| formula | space group | case | theory | remark | result |
|---|---|---|---|---|---|
| Al5Cr | P6322 | - | SCAN+rVV10 | - | D(E) averaged from about 0.4 eV below to about 0.4 eV above E_F 0.278 states/eV per atom |
| BiCsN | C2/m | - | LDA | - | D(E) averaged from about 0.4 eV below to about 0.4 eV above E_F 0.644 states/eV per atom |
| In3Zn3Pt2PdZr3 | Imm2 | external pressure of 20 GPa | r²SCAN+SOC | - | D(E) averaged from about 0.4 eV below to about 0.4 eV above E_F 0.317 states/eV per atom |
| Zn3Ca2SrBa6 | Cmm2 | ε_biax = +3% in the (001) plane, all other strains zero | mBEEF | - | D(E) averaged from about 0.4 eV below to about 0.4 eV above E_F 1.173 states/eV per atom |
| CuPt3Mn2 | P4/mmm | - | BEEF-vdW | - | D(E) averaged from about 0.4 eV below to about 0.4 eV above E_F 0.575 states/eV per atom; largest single-site spin moment (m_max) 3.739 μ_B |
| Ga4BiSb3 | P-43m | - | mBEEF | - | D(E) averaged from about 0.4 eV below to about 0.4 eV above E_F 0.046 states/eV per atom; GaSb–GaBi mixing energy (F-43m endmembers as reference) -4.408 meV atom⁻¹ |
| BiPbZnSb | Cc | - | vdW-DF-C09 | - | D(E) averaged from about 0.4 eV below to about 0.4 eV above E_F 0.229 states/eV per atom |
| NbTaHfC3 | P4mm | - | AM05 | - | D(E) averaged from about 0.4 eV below to about 0.4 eV above E_F 0.301 states/eV per atom |
| NiPtCoW | P-1 | - | PBEsol | doubtful: it relaxed to a cell whose proportions differ from the given one's by over 8% | D(E) averaged from about 0.4 eV below to about 0.4 eV above E_F 1.167 states/eV per atom; maximum phonon frequency at Γ (simulation cell) 244.3 1/cm |
| LuSc2S4 | C2/m | - | HSE12s | - | D(E) averaged from about 0.4 eV below to about 0.4 eV above E_F 0.242 states/eV per atom; Sc3S4–Lu3S4 mixing energy (C2/m endmembers as reference) 0.042 meV atom⁻¹ |
| Cu5Be3S6Se2 | P3m1 | - | LDA | - | D(E) averaged from about 0.4 eV below to about 0.4 eV above E_F 0.457 states/eV per atom |
| Pt2Sn2S2Te5Se | Cm | - | PBEsol | - | D(E) averaged from about 0.4 eV below to about 0.4 eV above E_F 0.336 states/eV per atom; Voigt–Reuss–Hill shear modulus 21.56 GPa; Hill-averaged Young's modulus 55.82 GPa; Poisson's ratio (Hill) 0.294; longitudinal sound velocity v_l (polycrystalline) 3.058 km s⁻¹; polycrystalline shear wave velocity 1.651 km s⁻¹ |
| AlSc3AsS3 | Immm | - | r2SCAN | - | D(E) averaged from about 0.4 eV below to about 0.4 eV above E_F 0.431 states/eV per atom; maximum phonon frequency at Γ (simulation cell) 329.6 1/cm; Sc4AsS3–Al4AsS3 mixing energy (I4/mmm endmembers as reference) 40.64 meV atom⁻¹ |
| Ga2AsN | Pmc21 | - | PBEsol | - | D(E) averaged from about 0.4 eV below to about 0.4 eV above E_F 0.068 states/eV per atom; GaN–GaAs mixing energy (P63mc endmembers as reference) 217.4 meV atom⁻¹ |
| Pt2VTa | Fmmm | - | HSE06 | - | D(E) averaged from about 0.4 eV below to about 0.4 eV above E_F 0.386 states/eV per atom; maximum phonon frequency at Γ (simulation cell) 258.9 1/cm |
| Al4PtCuIr2 | C222 | - | HISS | - | D(E) averaged from about 0.4 eV below to about 0.4 eV above E_F 0.238 states/eV per atom; maximum phonon frequency at Γ (simulation cell) 489.2 1/cm; IrCuAl2–IrPtAl2 mixing energy (Cmme endmembers as reference) -34.69 meV atom⁻¹ |
| BiSnBa2 | P4/mmm | - | PBEsol+D3 | - | D(E) averaged from about 0.4 eV below to about 0.4 eV above E_F 0.566 states/eV per atom |
| Sn2Cd4SeTe5 | P3m1 | in the Pb4Sn2SeTe5 lattice | PBEsol | - | D(E) averaged from about 0.4 eV below to about 0.4 eV above E_F 0.179 states/eV per atom |
| AlSnSeS | Ima2 | - | AM05 | - | D(E) averaged from about 0.4 eV below to about 0.4 eV above E_F 0.295 states/eV per atom; AlSnS2–AlSnSe2 mixing energy (I4/mcm endmembers as reference) -0.156 meV atom⁻¹ |
| Ca2Au2Ag2SiGe3 | C2 | - | PBEsol | - | D(E) averaged from about 0.4 eV below to about 0.4 eV above E_F 0.302 states/eV per atom; maximum phonon frequency at Γ (simulation cell) 370.2 1/cm; CaAuAgGe2–CaAuAgSi2 mixing energy (I-4m2 endmembers as reference) -0.542 meV atom⁻¹ |
| BiInY6O2 | Fm-3m | - | TPSS | - | D(E) averaged from about 0.4 eV below to about 0.4 eV above E_F 0.847 states/eV per atom; Y3InO–Y3BiO mixing energy (Pm-3m endmembers as reference) 2.963 meV atom⁻¹ |
| MoHf5 | Cmmm | - | r2SCAN | - | D(E) averaged from about 0.4 eV below to about 0.4 eV above E_F 0.971 states/eV per atom |
| Sc7ZrSb4 | I-42m | - | HSE06 | - | D(E) averaged from about 0.4 eV below to about 0.4 eV above E_F 0.582 states/eV per atom; maximum phonon frequency at Γ (simulation cell) 289.5 1/cm; Sc2Sb–Zr2Sb mixing energy (P4/nmm endmembers as reference) -9.546 meV atom⁻¹ |
| CoMnFe2Sr2Si4 | C222 | - | r2SCAN | doubtful: the cell isn't fully relaxed | D(E) averaged from about 0.4 eV below to about 0.4 eV above E_F 0.660 states/eV per atom; spin polarization P close to the Fermi level -22.18 %; maximum phonon frequency at Γ (simulation cell) 347.8 1/cm; largest single-site spin moment (m_max) 3.545 μ_B |
| NbHfSi4C6 | Cm | - | SCAN+rVV10 | - | D(E) averaged from about 0.4 eV below to about 0.4 eV above E_F 0.296 states/eV per atom |
| GaNiRuMn | I-4m2 | - | r²SCAN+rVV10 | - | D(E) averaged from about 0.4 eV below to about 0.4 eV above E_F 0.472 states/eV per atom; spin polarization P close to the Fermi level 71.63 %; largest single-site spin moment (m_max) 3.502 μ_B |
| Sc6Zn2HgAl3 | Cmmm | - | TM | doubtful: the cell isn't fully relaxed | D(E) averaged from about 0.4 eV below to about 0.4 eV above E_F 0.628 states/eV per atom |
| TaTiW8 | P-1 | - | HSE12s+SOC | - | D(E) averaged from about 0.4 eV below to about 0.4 eV above E_F 0.422 states/eV per atom; TiW4–TaW4 mixing energy (C2/m endmembers as reference) 1.782 meV atom⁻¹ |
| CdFeSn | P4/nmm | - | LDA (VWN) | - | D(E) averaged from about 0.4 eV below to about 0.4 eV above E_F 1.037 states/eV per atom; largest single-site spin moment (m_max) 2.120 μ_B |
| Ca5NbO6 | C2/m | +2.4% uniaxial strain along [100], other dimensions held | HLE17 | - | D(E) averaged from about 0.4 eV below to about 0.4 eV above E_F 0.558 states/eV per atom |
| Ca3LaFe4C4 | I4mm | -1.5% biaxial strain in the (100) plane | optB88-vdW | - | D(E) averaged from about 0.4 eV below to about 0.4 eV above E_F 0.787 states/eV per atom |
| HfZrMoN3 | P-6m2 | - | r²SCAN+SOC | - | D(E) averaged from about 0.4 eV below to about 0.4 eV above E_F 0.527 states/eV per atom |